Calculated properties

[r²SCAN+rVV10] CaBi2TiO6 (calcium bismuth titanium oxide) (space group R3, #146), substitutional hafnium on the bismuth site (3-fold site), 1 in 6 (remark: doubtful: it includes the strain energy of another functional's geometry): energy of substitution = -5.52 eV
[N12] intermetallic PtAg2Cu4 (space group R3m, #160) (remark: doubtful: it includes the strain energy of another functional's geometry): enthalpy of formation = 0.01 eV atom⁻¹
[SevenNet-0 (machine-learned potential)] intermetallic HfPd4In3(100) (space group I4/mmm, #139), 9.3 Å film: surface energy γ = 0.81 J/m^2
[r2SCAN] Sc3FeC4 (scandium iron carbide) (space group Immm, #71), (010) face, 4.3 Å film: magnetization M = 0.08 μB/atom
[rVV10] 2H-MoSe2, substitutional yttrium on the molybdenum site, 1 in 8 (remark: doubtful: the moment doesn't fit the electron count, so bands are partly filled on this k-mesh): total magnetic moment per cell = 2.789 μB, largest atomic spin magnetic moment = 0.559 μB
[PBEsol] intermetallic MnPd14Au (space group P4/mmm, #123), neutral gold on the palladium site (site 3 of 5), 32-atom cell: D(E) averaged from about 0.4 eV below to about 0.4 eV above EF = 1.379 states/eV per atom, spin polarization near EF = 5.64 %, total magnetic moment per cell = 10.14 μB, largest atomic spin magnetic moment = 3.969 μB
[PBEsol] In4GaAsSb4(11-20) (space group R3m, #160), 6.7 Å film: theoretical VBM–CBM gap = 0.15 eV
[r2SCAN] Zr3Se2Te4 (space group P-3m1, #164), substitutional arsenic on the selenium site, 1 in 8: D(E) averaged from about 0.4 eV below to about 0.4 eV above EF = 0.224 states/eV per atom